Computed values

compound	functional	small-sphere absorption in water over the 400–700 nm range [μm²/μm³]	small-sphere absorption in water over the 700–1350 nm range [μm²/μm³]
ThCr2Si2-type Ni2KSe2	r2SCAN	20	9.8